Computed values

ScNi4Si4 (P4/mmm, #123); r2SCAN; volume per atom: 15 Å³/atom
AcPtSb (P2_13, #198); HSE06; calculated band-gap energy: 0.2 eV